rutile TiO2 with 3 B substituting for Ti and 1 B interstitial per 12 formula units, stress-free P1 cell, most stable atomic arrangement found, axes from the ideal rutile unit cell (a ≤ b) / PBEsol (remark: the same calculation in r2SCAN+rVV10 missed its lab check; the rutile cell is partly reconstructed; the rutile cell can't hold a distortion that may lower it; the cell is polar, so this may be a frozen ferroelectric's response; undoped rutile TiO2 comes out much too soft) / soft phonon frequency for polarization along a: 108 1/cm / frequency of the soft mode polarized along b: 137 1/cm / frequency of the c-polarised soft phonon: 280 1/cm / relative contribution of the soft mode to the lattice dielectric constant along a: 0.15 / soft-mode fraction of the ionic dielectric tensor component ε_ion,bb: 0.16 / soft-mode fraction of the ionic dielectric constant along c: 0.06
SrZrO3-based perovskite alloy with 1 Mg on the Zr sublattice and 2 La on the Sr sublattice per 8 formula units, minimum-energy configuration among those sampled, fully optimized, P1 symmetry, a ≤ b ≤ c in pseudocubic notation / PBEsol (remark: the same calculation in r2SCAN+rVV10 missed its lab check; the cell is polar, so this may be a frozen ferroelectric's response) / soft phonon frequency for polarization along a: 117 1/cm / frequency of the soft mode polarized along b: 151 1/cm / frequency of the c-polarised soft phonon: 150 1/cm / relative contribution of the soft mode to the lattice dielectric constant along a: 0.10 / soft-mode fraction of the ionic dielectric tensor component ε_ion,bb: 0.09 / soft-mode fraction of the ionic dielectric constant along c: 0.09
BaTiO3-based perovskite alloy with 1 La on the Ba sublattice and 1 Al on the Ti sublattice per 8 formula units, single quasirandom supercell, fully relaxed at zero pressure, R3m phase, pseudocubic lattice parameters a ≤ b ≤ c / r2SCAN+rVV10 (remark: this method missed its lab check; the cell is polar, so this may be a frozen ferroelectric's response) / soft phonon frequency for polarization along a: 86 1/cm / frequency of the soft mode polarized along b: 86 1/cm / frequency of the c-polarised soft phonon: 86 1/cm / relative contribution of the soft mode to the lattice dielectric constant along a: 0.15 / soft-mode fraction of the ionic dielectric tensor component ε_ion,bb: 0.15 / soft-mode fraction of the ionic dielectric constant along c: 0.15
periodic anatase TiO2/HfO2 (001) heterostructure, repeated bilayers of 2 and 1 cation planes, free of stress, C2/c symmetry, axes follow the ideal anatase cell, labeled so that a ≤ b / r2SCAN+rVV10 (remark: this method missed its lab check) / soft phonon frequency for polarization along a: 225 1/cm / frequency of the soft mode polarized along b: 225 1/cm / frequency of the c-polarised soft phonon: 141 1/cm / relative contribution of the soft mode to the lattice dielectric constant along a: 0.18 / soft-mode fraction of the ionic dielectric tensor component ε_ion,bb: 0.18 / soft-mode fraction of the ionic dielectric constant along c: 0.12
anatase TiO2 with 1 La for Ti and 1 Cl for O in 16 formula units, lowest arrangement found, stress-free, space group P1, the ideal anatase cell's axes a ≤ b / r2SCAN+rVV10 (remark: this method missed its lab check; the cell is polar, so this may be a frozen ferroelectric's response) / soft phonon frequency for polarization along a: 264 1/cm / frequency of the soft mode polarized along b: 90 1/cm / frequency of the c-polarised soft phonon: 421 1/cm / relative contribution of the soft mode to the lattice dielectric constant along a: 0.13 / soft-mode fraction of the ionic dielectric tensor component ε_ion,bb: 0.08 / soft-mode fraction of the ionic dielectric constant along c: 0.09
perovskite SrTiO3 with 4 Ba for Sr and 4 Zr for Ti in 8 formula units, one quasi-random cell, stress-free, space group P1, pseudocubic axes a ≤ b ≤ c / LDA (remark: the same calculation in r2SCAN+rVV10 missed its lab check; the cell is polar, so this may be a frozen ferroelectric's response; omits the quantum motion that keeps real SrTiO3 non-polar) / soft phonon frequency for polarization along a: 61 1/cm / frequency of the soft mode polarized along b: 69 1/cm / frequency of the c-polarised soft phonon: 115 1/cm / relative contribution of the soft mode to the lattice dielectric constant along a: 0.23 / soft-mode fraction of the ionic dielectric tensor component ε_ion,bb: 0.16 / soft-mode fraction of the ionic dielectric constant along c: 0.12
a (110) superlattice of perovskite SrTiO3 and SrSnO3, 1 and 1 cation planes in turn, stress-free, space group P21, pseudocubic axes a ≤ b / r2SCAN+rVV10 (remark: this method missed its lab check; omits the quantum motion that keeps real SrTiO3 non-polar) / soft phonon frequency for polarization along a: 117 1/cm / frequency of the soft mode polarized along b: 104 1/cm / frequency of the c-polarised soft phonon: 145 1/cm / relative contribution of the soft mode to the lattice dielectric constant along a: 0.20 / soft-mode fraction of the ionic dielectric tensor component ε_ion,bb: 0.14 / soft-mode fraction of the ionic dielectric constant along c: 0.21
BaTiO3-based perovskite alloy with 1 Ta on the Ti sublattice and 1 N on the O sublattice per 8 formula units, most favorable arrangement found, cell and ions relaxed, space group Cm (No. 8), referred to pseudo-cubic axes a ≤ b ≤ c / r2SCAN+rVV10 (remark: this method missed its lab check; the cell is polar, so this may be a frozen ferroelectric's response) / soft phonon frequency for polarization along a: 170 1/cm / frequency of the soft mode polarized along b: 170 1/cm / frequency of the c-polarised soft phonon: 172 1/cm / relative contribution of the soft mode to the lattice dielectric constant along a: 0.22 / soft-mode fraction of the ionic dielectric tensor component ε_ion,bb: 0.22 / soft-mode fraction of the ionic dielectric constant along c: 0.19
rutile TiO2 with 1 Gd for Ti and 1 interstitial H in 16 formula units, lowest arrangement found, stress-free, space group P1, the ideal rutile cell's axes a ≤ b / r2SCAN+rVV10 (remark: this method missed its lab check; the rutile cell can't hold a distortion that may lower it; the cell is polar, so this may be a frozen ferroelectric's response; undoped rutile TiO2 comes out much too soft) / soft phonon frequency for polarization along a: 51 1/cm / frequency of the soft mode polarized along b: 55 1/cm / frequency of the c-polarised soft phonon: 82 1/cm / relative contribution of the soft mode to the lattice dielectric constant along a: 0.12 / soft-mode fraction of the ionic dielectric tensor component ε_ion,bb: 0.27 / soft-mode fraction of the ionic dielectric constant along c: 0.26
rutile cell of 16 TiO2 formula units in which 1 Gd and 1 Ta occupy Ti sites, lowest-energy configuration in the search, zero-stress geometry, symmetry Cm, a ≤ b along the parent rutile axes / LDA (remark: the same calculation in r2SCAN+rVV10 missed its lab check; the rutile cell can't hold a distortion that may lower it; functionals disagree on how polar it is; the cell is polar, so this may be a frozen ferroelectric's response; undoped rutile TiO2 comes out much too soft) / soft phonon frequency for polarization along a: 35 1/cm / frequency of the soft mode polarized along b: 35 1/cm / frequency of the c-polarised soft phonon: 40 1/cm / relative contribution of the soft mode to the lattice dielectric constant along a: 0.34 / soft-mode fraction of the ionic dielectric tensor component ε_ion,bb: 0.34 / soft-mode fraction of the ionic dielectric constant along c: 0.86
periodic (111) heterostructure of alternating CaTiO3 and CaHfO3 perovskite layers, layers 1 and 1 cation planes thick, unstressed P21/c cell, pseudo-cubic axes ordered a ≤ b ≤ c / r2SCAN+rVV10 (remark: this method missed its lab check) / soft phonon frequency for polarization along a: 154 1/cm / frequency of the soft mode polarized along b: 188 1/cm / frequency of the c-polarised soft phonon: 188 1/cm / relative contribution of the soft mode to the lattice dielectric constant along a: 0.38 / soft-mode fraction of the ionic dielectric tensor component ε_ion,bb: 0.11 / soft-mode fraction of the ionic dielectric constant along c: 0.11
periodic (111) heterostructure of alternating BaTiO3 and BaZrO3 perovskite layers, 2 and 2 cation planes in turn, stress-free, space group Cm, pseudocubic axes a ≤ b ≤ c / r2SCAN+rVV10 (remark: this method missed its lab check; functionals disagree on whether it's polar; the cell is polar, so this may be a frozen ferroelectric's response) / soft phonon frequency for polarization along a: 52 1/cm / frequency of the soft mode polarized along b: 52 1/cm / frequency of the c-polarised soft phonon: 129 1/cm / relative contribution of the soft mode to the lattice dielectric constant along a: 0.78 / soft-mode fraction of the ionic dielectric tensor component ε_ion,bb: 0.78 / soft-mode fraction of the ionic dielectric constant along c: 0.43